| crystal | system | theory | remark | specific resistance added to the clean boundary's [fΩ m²] | specific resistance [fΩ m²] | mean electron reflection probability [%] | Landauer conductance per area [×10¹⁵ S/m²] |
|---|---|---|---|---|---|---|---|
| N at the Σ5 symmetric tilt GB in bcc W with boundary plane (310) and tilt axis [001] | interstitial solute, 1.26×10¹⁴ atoms/cm² | PBEsol + Landauer transport | the same calculation in r2SCAN missed its lab check on pure metals' clean boundaries; may not be converged | 0.11 | 1.14 | 52.0 | 0.4567 |
| fcc Ir Σ3(112)[1-10] symmetric tilt GB with Sn solute | on Ir sites, solute coverage 1.38 atoms/nm² | LAK + Landauer transport | the same calculation in r2SCAN missed its lab check on pure metals' clean boundaries; may not be converged | 0.075 | 0.678 | 57.1 | 0.8416 |
| Mn at the Σ13 (510)[001] symmetric tilt grain boundary in bcc Mo | substituting for Mo, 3.95 solute atoms per nm² | LDA + Landauer transport | the same calculation in r2SCAN missed its lab check on pure metals' clean boundaries; the functionals differ widely on the added resistance; what a magnetic solute adds depends strongly on the functional; the functionals differ on the solute's moment; may not be converged; its magnetic state is unsure | 0.073 | 0.623 | 44.5 | 0.7143 |
| Ru at the Σ17 (410) symmetric tilt grain boundary about [001] in fcc Cu | on Cu sites, solute coverage 3.79 atoms/nm² | PBEsol + Landauer transport | the same calculation in r2SCAN missed its lab check on pure metals' clean boundaries; what a magnetic solute adds depends strongly on the functional; the functionals differ on the solute's moment; may not be converged; its magnetic state is unsure | 0.406 | 0.534 | 37.8 | 0.7080 |